Simulation summary

| Crystal | Case | Functional | CBM depth below vacuum [eV] |
|---|---|---|---|
| Zr<sub>3</sub>Se<sub>2</sub>S<sub>4</sub> | isolated sheet | LDA | 5.41 |